Compound	Case	Method	Remark	Result
In-Ga-Zn oxide (amorphous, 1:4:1 metal atomic ratio)	O atom (neighbours Ga at 1.87 Å (which has 4 O), Ga at 1.92 Å (4 O), Ga at 2.12 Å (5 O); 3.95 Å from the defect) at an O vacancy (charge +2; the missing O was bonded to 1 In and 2 Ga; nearest metals Ga at 2.4 Å, In at 2.5 Å, Ga at 2.9 Å, Ga at 2.9 Å and Ga at 3.3 Å)	LAK ΔSCF on r2SCAN geometries	not checked against measurements; a learned potential made the glass; without the cell's charged background, about 0.2 eV higher per unit of positive charge	O 1s BE shift vs. mean O BE of the defect-free film 0.22 eV
Si(100)-(2×1), with one OH and one H on each dimer, and every OH on the same side of the row	O atom (in CH4O2S, which has no bond to the surface; bonded to H and S; donating an H bond to O) of reacted MeSO3H (split into CH4O2S (with no bond to the surface) and O (on Si)), coverage 0.85 per nm²	PBEsol ΔSCF on r2SCAN+rVV10 geometries	not checked against measurements; other products may be lower	core-level O 1s binding-energy shift (relative to O bonded to H and S in gaseous MeSO3H) -3.16 eV